DFT results

According to r2SCAN+rVV10//rev-vdW-DF2, SiH3SiH2 on Si-terminated CoSi2(111) with 1.8 preadsorbed PF3 per nm² (1.12 nm² cell) (remark: the same calculation in rev-vdW-DF2 missed its lab check on clean surfaces; an adsorbed state may be short-lived; a bond is so stretched that an adsorbate may be little more than its pieces) has an adsorption energy difference from the bare surface (positive if weaker) of 0.64 eV. According to optB88-vdW//rev-vdW-DF2, CH3CH2OH coadsorbed with EtCp on Mo(110) (EtCp preadsorbed at 2.3 nm⁻²) (1.75 nm² cell) (remark: the same calculation in rev-vdW-DF2 missed its lab check on clean surfaces; the clean surface's cell may differ in width; it binds differently on the clean surface) has an adsorption energy difference from the bare surface (positive if weaker) of 0.39 eV. At the RPBE//rev-vdW-DF2 level, H2O2 adsorbed on Ir(111) precovered with 1.9 (Cp) per nm² (1.61 nm² cell) (remark: the same calculation in rev-vdW-DF2 missed its lab check on clean surfaces; the layer has a lower arrangement that the search missed; the clean surface's cell may differ in width) shows an adsorption energy difference from the bare surface (positive if weaker) of 0.18 eV. At the rev-vdW-DF2 level, HI adsorbed on Ru(0001) already carrying 6.9 CH3 adsorbates per square nanometre (1.02 nm² cell) (remark: this method missed its lab check on clean surfaces; an adsorbed state may be short-lived; it binds differently on the clean surface) shows an adsorption energy difference from the bare surface (positive if weaker) of 0.55 eV. At the optB88-vdW//rev-vdW-DF2 level, SiH3Cl/Mo3Si(110) (Si-terminated, Si precoverage 8.9 nm⁻²) (1.35 nm² cell) (remark: the same calculation in rev-vdW-DF2 missed its lab check on clean surfaces; it binds differently on the clean surface) shows an adsorption energy difference from the bare surface (positive if weaker) of 0.95 eV. According to RPBE//rev-vdW-DF2, Al(C2H5)3 adsorbate on gamma-TiAl(110) (Al termination) precovered with F at 17.5 nm⁻² (1.37 nm² cell) (remark: the same calculation in rev-vdW-DF2 missed its lab check on clean surfaces; the surface itself rearranges; an adsorbed state may be short-lived; it may split as it lands; the layer has a lower arrangement that the search missed; the search may have missed a lower arrangement of the layer; may include a further rebuilding of the surface; it binds differently on the clean surface) has an adsorption energy difference from the bare surface (positive if weaker) of -0.23 eV. According to RPBE//rev-vdW-DF2, atomic H adsorbed on Rh(211) precovered with 2.2 (EtCp) per nm² (1.78 nm² cell) (remark: the same calculation in rev-vdW-DF2 missed its lab check on clean surfaces; the search may have missed a lower arrangement of the layer; the clean surface's cell may differ in width) has an adsorption energy difference from the bare surface (positive if weaker) of 0.12 eV. According to r2SCAN+rVV10//rev-vdW-DF2, atomic Co adsorbed on Co/Si-terminated CoSi(100) precovered with 12.8 Si per nm² (1.17 nm² cell) (remark: the same calculation in rev-vdW-DF2 missed its lab check on clean surfaces; the surface itself rearranges; the energy of spin polarization is rev-vdW-DF2's; the slab's lower magnetic state isn't used) has an adsorption energy difference from the bare surface (positive if weaker) of -1.62 eV. According to r2SCAN+rVV10//rev-vdW-DF2, HCN/NbSi2(10-12) (Si-terminated, Si precoverage 3.9 nm⁻²) (1.53 nm² cell) (remark: the same calculation in rev-vdW-DF2 missed its lab check on clean surfaces; the search may have missed a lower arrangement of the layer; the clean surface was searched harder than the layer) has an adsorption energy difference from the bare surface (positive if weaker) of 0.61 eV. According to r2SCAN+rVV10//rev-vdW-DF2, MoOCl4 on N(CH3)2-precovered (3.2 nm⁻²) Si-terminated tetragonal MoSi2(112) (1.24 nm² cell) (remark: the same calculation in rev-vdW-DF2 missed its lab check on clean surfaces; the surface itself rearranges; it may split as it lands) has an adsorption energy difference from the bare surface (positive if weaker) of 0.10 eV. According to rev-vdW-DF2, IrCl3 adsorbed on Si-terminated IrSi(011) (axes b < a < c) carrying 8.3 preadsorbed I per nm² (1.57 nm² cell) (remark: this method missed its lab check on clean surfaces; the layer rearranges into a higher form than its reference, and a lower one may exist; it may split as it lands; a bond is so stretched that an adsorbate may be little more than its pieces; an adsorbed state may be short-lived; the clean surface was searched harder than the layer) has an adsorption energy difference from the bare surface (positive if weaker) of 2.11 eV. According to RPBE//rev-vdW-DF2, SiH3Cl adsorbed on Si-terminated MnP-type RhSi(011) (axes b < a < c) precovered with 4.4 CH2CHCH2 per nm² (1.58 nm² cell) (remark: the same calculation in rev-vdW-DF2 missed its lab check on clean surfaces; an adsorbed state may be short-lived; it binds differently on the clean surface) has an adsorption energy difference from the bare surface (positive if weaker) of 0.04 eV. At the RPBE//rev-vdW-DF2 level, NiCp adsorbed on Si-terminated NiSi2(111) precovered with 15.6 Ni per nm² (1.15 nm² cell) (remark: the same calculation in rev-vdW-DF2 missed its lab check on clean surfaces; it binds differently on the clean surface) shows an adsorption energy difference from the bare surface (positive if weaker) of 0.09 eV. At the optB88-vdW//rev-vdW-DF2 level, Si2Cl6(ads) on NiSi(111) (Ni/Si-terminated, precovered with Cp at 1.9 × 10¹⁴ cm⁻²) (1.54 nm² cell) (remark: the same calculation in rev-vdW-DF2 missed its lab check on clean surfaces; the clean surface's cell may differ in width) shows an adsorption energy difference from the bare surface (positive if weaker) of -0.25 eV. According to RPBE//rev-vdW-DF2, atomic H adsorbed on Al-terminated RuAl(100) precovered with 1.9 chd per nm² (1.61 nm² cell, chd: 1,3-cyclohexadiene) (remark: the same calculation in rev-vdW-DF2 missed its lab check on clean surfaces; the program warned about an electronic state; the clean surface's cell may differ in width) has an adsorption energy difference from the bare surface (positive if weaker) of 0.11 eV. At the r2SCAN+rVV10//rev-vdW-DF2 level, Cu(dmap)2 adsorbed on Al-terminated θ-CuAl2(001) precovered with 3.8 CH3 per nm² (1.83 nm² cell, dmap: 1-dimethylamino-2-propoxide) (remark: the same calculation in rev-vdW-DF2 missed its lab check on clean surfaces; the surface itself rearranges; the layer rearranges into a higher form than its reference, and a lower one may exist; a pose with a barely broken bond is lower; an adsorbed state may be short-lived; a bond is so stretched that an adsorbate may be little more than its pieces; the search may have missed a lower arrangement of the layer; the clean surface was searched harder than the layer) shows an adsorption energy difference from the bare surface (positive if weaker) of 0.17 eV.